Computed values

amorphous Si3N4 surface with 4.3 NH2 nm⁻² and 4.3 NH nm⁻², reaction PhSH → SPh* + H* (by S-H scission, opening one of the surface's Si-N bonds; PhSH = benzenethiol), in-plane cell area 1.16 nm²; optB88-vdW//r2SCAN+rVV10 (remark: not checked against measurements; its edge-sharing tetrahedra may be unusually reactive; one patch of a glass that a learned potential made; the slab has a lower form); reaction energy to the adsorbed products relative to the separated reactants (annealed surface) -0.82 eV
non-crystalline InGaZnO4 with 6.9 surface OH groups per square nanometer, reaction HfCl4 → HfCl3* + Cl* at a full inhibitor layer of butanethiol (bound by BuSH + OH* → C4H9S* + H2O; 5.2 per nm²), less one molecule per cell,, in-plane cell area 1.16 nm²; optB88-vdW//r2SCAN+rVV10 (remark: not checked against measurements; one patch of a glass that a learned potential made; the slab has a lower form); reaction energy from the separated reactants to the adsorbed products -1.96 eV